At the GAM level, the Pb₃S₂Se (010) surface (C2/c) (12.7 Å thick layer) shows a calculated band-gap energy of 1.19 eV.